Calculated properties

r²SCAN predicts that the (010) surface of La3Ag4Si4 (space group Immm) (ending in La3Ag4Si4 over La3Ag4Si4) has a surface formation energy of 1.34 J m-2. r²SCAN predicts that the (101̄) surface of CuIrF₆ (space group No. 2) (half a layer of F termination above 2 F, CuIr, 2 F, 2 F, 2 F, CuIr, 2 F, 2 F, 2 F, CuIr, 2 F and 2 F) has a surface formation energy of 0.33 J m-2.